First-principles data

AlCCrTa, slab cut parallel to the (10$\bar{1}$0) plane, thickness ≈ 8 Å, indices referred to the ordered cell, Ti substituted for the outermost Al; PBEsol (remark: doubtful); work function: 4.08 eV
Ni5B3 (space group Fmmm), Au substituting for Ni (4-fold site), 1 in 20; optB88-vdW; density of states within about 0.4 eV of the Fermi level: 0.514 states/eV per atom
orthorhombic Sb$_2$Sr$_2$Zn (space group Cmc2$_1$); PBEsol; formation energy: -0.83 eV/atom
InGa3AlSb5 (space group Cm); HSE06; formation energy: -0.24 eV/atom
tetragonal Al$_8$In (space group I4/mmm), (100) slab, 4.4 Å thick layer; MS1 (remark: doubtful: it includes the strain energy of another functional's geometry); surface energy: 1.05 J/m2
rhombohedral La$_2$PSr (space group R3m), (11$\bar{2}$0) slab, 8.1 Å thick layer; PBEsol; density of states within about 0.2 eV of the Fermi level: 1.361 states/eV per atom
In3GaS4 (space group Pm), Te substituting for S (site 4 of 4), 1 in 16; HSE06; computed widest gap near the Fermi level: 2.491 eV; computed gap between filled and empty levels: 2.491 eV
tetragonal GaLiSe$_4$Zn$_2$ (space group I$\bar{4}$2m), Sn-for-Ga substitution (Sn$_{Ga}$), sublattice concentration 1/4; r²SCAN+D3(BJ); substitution energy: 1.76 eV
HfSTe (space group P3m1), sheet, 1 layer; MACE-MPA-0 (machine-learned potential) (remark: doubtful: it includes the strain energy of another functional's geometry); formation energy: -1.22 eV/atom
orthorhombic AlFe$_2$MnNb$_2$ (space group Cmcm); rev-vdW-DF2; magnetic moment: 0.65 μB/atom
tetragonal MgTi (space group P4/nmm), (101) slab, 13.7 Å thick layer; HSE06; computed band gap: 0.00 eV
monoclinic ordered Sc$_{0.2}$In$_{0.8}$N (space group Cm), (010) slab, 5.3 Å thick layer; HSE06; mean distance to the nearest neighbour: 2.058 Å; distance between the film's outermost nuclei: 3.644 Å; shortest distance between two atoms: 1.981 Å
trigonal C$_6$Hf$_5$Zr (space group P$\bar{3}$m1), neutral vacant C site (Va$_{C}$) (site 1 of 3), supercell of 36 atoms; r2SCAN; density of states within about 0.4 eV of the Fermi level: 0.128 states/eV per atom
As$_2$Ca$_2$Pt, slab cut parallel to the (001) plane, slab thickness of about 10 Å, surface indexed in the ordered cell; HSE06; work function: 4.45 eV
hexagonal PPdSr (space group P$\bar{6}$m2), (11$\bar{2}$0) slab, 10.2 Å thick layer; PBEsol; density of states within about 0.2 eV of the Fermi level: 0.564 states/eV per atom
tetragonal EuZn$_{11}$ (space group I4$_1$/amd); PET-OMat-S (machine-learned potential); elastic constant C44: 40.11 GPa; Poisson's ratio (Hill average): 0.263